Compound  Symmetry  Method  Shortest N–neighbor distance in the first coordination shell [Å]  Longest N bond length in the first coordination shell [Å]
Al5BNP3As2  Pm  HSE06  1.560  1.560